Computed values

- ZrMo5C6 in P4/mmm: r²SCAN formation energy -0.07 eV per atom
- Fe2GaGe in Fm-3m: PET-OMat-S (machine-learned potential) formation energy -0.03 eV per atom